DFT results

We ran r²SCAN on HSE06 geometries on Li_Mg–N_O in rock-salt magnesia (defect charge +1, electron spin 1/2, point symmetry ~C1) (remark: this charge is never the stable one) and found that its net unpaired spin on all lithium atoms combined is 0.00 electrons, its net unpaired spin on all magnesium atoms combined is 0.06 electrons, its net unpaired spin on all nitrogen atoms combined is 0.70 electrons and its net unpaired spin on all oxygen atoms combined is 0.24 electrons.